## C11H10BrN3O (#2)
DFT-HSE06 results
calculated minimum direct band gap: 4.35 eV
bandgap calculated with spin–orbit coupling (SOC): 4.34 eV

## RbAgZrTe2S (#11)
r2SCAN+rVV10 results
effective hole mass parallel to b: 0.23 m_e
effective mass of holes in the [101] direction: 0.69 m_e
hole mass along an axis tilted 10° from [10−1]: 7.5 m_e

## Cr3N2 (#167)
DFT-r2SCAN results
K_0: 182 GPa

## Ti2V5Mo2 (C2/m)
DFT-r2SCAN results
nearest-neighbour V–V distance: 2.58 Å
minimum vanadium–molybdenum bond distance d_min: 2.61 Å
minimum titanium–vanadium bond distance d_min: 2.71 Å